[r2SCAN meta-GGA] AsCa4NSe (I4mm) (remark: signs depend on the cell's orientation): piezoelectric strain coefficient (d15) = -7.8 pC/N, piezoelectric strain coefficient (d31) = 4.2 pC/N, piezoelectric strain coefficient (d33) = -9.1 pC/N
[r²SCAN+U and HSE06] FeMg2O6Sb (R3) (remark: signs depend on the cell's orientation): piezoelectric strain coefficient (d11) = 0.0 pC/N, piezoelectric strain coefficient (d14) = 0.5 pC/N, piezoelectric strain coefficient (d15) = 4.5 pC/N, piezoelectric strain coefficient (d22) = 1.5 pC/N, piezoelectric strain coefficient (d31) = -0.8 pC/N, piezoelectric strain coefficient (d33) = 2.2 pC/N
[r2SCAN meta-GGA] AlCu2InSSe3 (P1) (remark: signs depend on the cell's orientation): piezoelectric strain coefficient (d11) = 0.3 pC/N, piezoelectric strain coefficient (d12) = 0.6 pC/N, piezoelectric strain coefficient (d13) = -0.2 pC/N, piezoelectric strain coefficient (d14) = 2.8 pC/N, piezoelectric strain coefficient (d15) = -0.4 pC/N, piezoelectric strain coefficient (d16) = 0.4 pC/N
[r2SCAN meta-GGA] AlFeRuTa (F-43m) (remark: signs depend on the cell's orientation): piezoelectric strain coefficient (d14) = -3.3 pC/N
[r2SCAN meta-GGA] CaIr2P2 (P3221) (remark: signs depend on the cell's orientation): piezoelectric strain coefficient (d11) = 14.8 pC/N, piezoelectric strain coefficient (d14) = -11.6 pC/N
[r2SCAN meta-GGA] CaInF3 (R3m) (remark: signs depend on the cell's orientation): piezoelectric strain coefficient (d15) = 0.1 pC/N, piezoelectric strain coefficient (d22) = 12.4 pC/N, piezoelectric strain coefficient (d31) = -14.5 pC/N, piezoelectric strain coefficient (d33) = 56.7 pC/N
[r2SCAN meta-GGA] BeCu2S4Si (I-42m) (remark: signs depend on the cell's orientation): piezoelectric strain coefficient (d14) = -1.8 pC/N, piezoelectric strain coefficient (d36) = 0.4 pC/N
[r2SCAN meta-GGA] La2CuAlS5 (Cmc21) (remark: signs depend on the cell's orientation): piezoelectric strain coefficient (d15) = 0.3 pC/N, piezoelectric strain coefficient (d24) = 10.1 pC/N, piezoelectric strain coefficient (d31) = -5.8 pC/N, piezoelectric strain coefficient (d32) = -3.7 pC/N, piezoelectric strain coefficient (d33) = 9.6 pC/N